## tetragonal Al2 Co3 Mo1 [P4/mmm], (101) surface, 13.1 Å film
r2SCAN results
vacuum work function: 4.10 eV

## monoclinic Al2 Cu4 Zr3 [C2/m], (110) surface, 7.6 Å film
PBEsol results
vacuum work function: 4.28 eV

## tetragonal Cr1 V5 W4 [P4/mmm], (110) surface, 8.5 Å film
r2SCAN+rVV10 results
vacuum work function: 4.96 eV

## hexagonal Hf1 Sn1 Zr1 [P-62m], (10-10) surface, 13.3 Å film
TM results
vacuum work function: 3.92 eV

## CoNi2, (001) film, about 10 Å thick, with Pt for the outermost Ni
r2SCAN results
vacuum work function: 5.12 eV

## hexagonal Co4 Ni1 Pt1 [P6/mmm], (11-20) surface, 4.0 Å film
PBEsol results
vacuum work function: 4.99 eV

## Mo2 Ti2 V1, (0001) slab, about 14 Å thick (on the ordered crystal's own axes)
rMS-RPBEl results
vacuum work function: 3.38 eV

## cubic Al1 Cr1 Fe1 W1 [F-43m], (110) surface, 6.2 Å film
r2SCAN results
remark: doubtful
vacuum work function: 4.82 eV

## Ti2CrIr [Fm-3m], (110) surface, 8.6 Å film
r2SCAN+rVV10 results
vacuum work function: 4.61 eV

## tetragonal Co6 Pd1 [I4/mmm], (100) surface, 6.3 Å film
N12 results
vacuum work function: 4.16 eV

## cubic Co1 Mg1 Ru1 Si1 [F-43m], (110) surface, 12.3 Å film
HISS results
vacuum work function: 4.10 eV

## tetragonal B1 C1 Co1 Zr1 [P4/nmm], (100) surface, 10.1 Å film
vdW-DF3-opt1 results
vacuum work function: 4.56 eV

## Cu4 P2 Sc1, (11-20) slab, about 8 Å thick (on the ordered crystal's own axes), with Au for the outermost Cu
r2SCAN results
vacuum work function: 5.23 eV

## tetragonal Cu1 In1 Sn2 [P4/mmm], (110) surface, 9.1 Å film
HSE06 results
vacuum work function: 3.99 eV

## rhombohedral In3 Se1 [R-3m], (10-10) surface, 3.4 Å film
LDA results
remark: doubtful
vacuum work function: 4.47 eV

## trigonal B2 F2 O3 Sn1 [P31m], freestanding sheet, 5 layers
optB88-vdW results
remark: doubtful
vacuum work function: 10.08 eV

## tetragonal In5 N2 P2 Sb1 [I-4m2], (100) surface, 5.9 Å film
r2SCAN results
vacuum work function: 4.32 eV

## orthorhombic Bi1 Co1 Cu1 In1 [Pmc21], (010) surface, 5.5 Å film
r2SCAN results
remark: doubtful
vacuum work function: 4.39 eV

## hexagonal Ir1 Mg4 Pt1 Si2 [P-6m2], (11-20) surface, 4.2 Å film
PBEsol results
vacuum work function: 4.01 eV

## monoclinic Au6 In2 Pd1 [C2/m], (010) surface, 8.2 Å film
HSE06 results
vacuum work function: 4.65 eV

## orthorhombic Mg6 Pd5 Sn1 [Immm], (001) surface, 13.3 Å film
HISS results
vacuum work function: 4.05 eV

## BaMgAu2, (11-20) film, about 14 Å thick (on the ordered crystal's own axes)
HSE06 results
vacuum work function: 3.11 eV

## Ca1 Y3, (0001) slab, about 11 Å thick ({0001} on the underlying hexagonal axes), with Sr for the outermost Ca
LDA+SOC results
vacuum work function: 3.25 eV

## tetragonal Fe4 Ga1 Ti3 [P4/mmm], (110) surface, 10.3 Å film
r2SCAN results
remark: doubtful
vacuum work function: 4.51 eV